First-principles data

crystal	case	theory	remark	segregation energy from a substitutional site in bulk Mo (negative if bound) [eV]
Ta at the Σ19 (116)[1-10] STGB in bcc Mo	replacing Mo at the most compressed boundary site, coverage of one solute atom per 0.61 nm²	DFT (r2SCAN)	this method missed its lab check	0.61